DFT results

orthorhombic BaYAgS3 in Cmcm by HSE06 => calculated least direct gap 2.81 eV
cubic PtIn in Pm-3m by r2SCAN => volume 18 Å³/atom
hexagonal Ti6GaC5Sb in P-6m2 by r2SCAN => density 5.45 g/cm³, energy above competing phases 33 meV/atom, cohesive energy 6.35 eV/atom, states at Fermi level 0.23 per eV per atom
orthorhombic CaAlCrO4 (101) in Pnma by r2SCAN => surface energy 1.8 J/m2
orthorhombic BiV3O9 in C222_1 by G₀W₀@r2SCAN => calculated band gap by G0W0 4.41 eV
Re2AlGe in P4mm by r2SCAN => volume 14 Å³/atom
triclinic Ba3CrNb32O56 in P1 by r2SCAN => formation energy -2.7 eV/atom
orthorhombic ZnI2 in Ibam by HSE06+D3 => formation energy -0.6 eV/atom [lab value: ZnI2 (I41/acd): formation enthalpy = -208 kJ/mol (298 K)]
monoclinic SrGd7Sc8HO15 in Cm by HSE06 => largest atomic moment 6.89 μB, magnetisation 0.14 T, lead of parallel spins over the best other order -2 meV per magnetic atom
CeZnAsN in P4/nmm by r2SCAN+rVV10 => magnetic moment 0.0 μB/atom
orthorhombic Mg3Zn12GeF32 in Cmmm by r2SCAN+rVV10 => magnetic moment 0.0 μB/atom
cubic LiMnCoSn in F-43m by r2SCAN => formation energy -0.1 eV/atom
hexagonal Ta3B2C2 in P6_3/mmc by r2SCAN => formation energy -0.7 eV/atom
cubic SrCaBi6 in Fm-3m by r2SCAN+rVV10 (remark: with spin-orbit coupling) => energy above competing phases 55 meV/atom
rhombohedral Sc2ZrWRu4 in R-3m by r2SCAN => magnetic moment 0.0 μB/atom
Zr4GaPb2N2 in P3m1 by r2SCAN => formation energy -1.0 eV/atom
B5AsP4 in R3m by HSE06+D3 => calculated band gap 1.7 eV
triclinic Ga7RuSi8O28 in P1 by r2SCAN => largest atomic moment 2.93 μB, magnetisation 0.12 T
orthorhombic CsNa2BO3 in Pmmn by r2SCAN => volume 20 Å³/atom
monoclinic In23MoAs8Te24 (010) in Cm by r2SCAN+rVV10 => surface energy 0.5 J/m2
orthorhombic CsSr6Nb16O32 in Pmm2 by r2SCAN => formation energy -2.8 eV/atom
trigonal Ni(NO3)2 (20-21) in P3_221 by r2SCAN+U+rVV10 => surface energy 0.2 J/m2
tetragonal Ti3W2NiCu3 in I4mm by r2SCAN, from the Fermi surface => mean plasma frequency 3.64 eV
tetragonal Ba2NiScSbO3 (001) in P4/nmm, nonmagnetic calculation by r2SCAN+rVV10 => work function 1.8 eV
trigonal Al23O7 in P3m1 by PBEsol => density 3.02 g/cm³, energy above competing phases 80 meV/atom, states at Fermi level 0.25 per eV per atom
NaTaTe2 in P63/mmc, elements: metals by r2SCAN+rVV10 => energy of the cheapest swap of two unlike atoms 4.73 eV
orthorhombic PaSiSe in Pnma by r2SCAN => density 8.37 g/cm³, energy above competing phases 121 meV/atom, cohesive energy 5.51 eV/atom
orthorhombic Al2TeO6 (001) in Pnma by r2SCAN => surface energy 1.1 J/m2
orthorhombic TaNiB2 in Cmcm by PBEsol => shear modulus 197 GPa, Young's modulus 489 GPa
Sr5Sb2As in Pnma by HSE06 => calculated band gap 0.6 eV
tetragonal Mg3In2Sn3As8 in P-42m by r2SCAN+rVV10 => formation energy -0.4 eV/atom
Ba3AcMnFeTi2O12 in I41/amd by r2SCAN => formation energy -3.0 eV/atom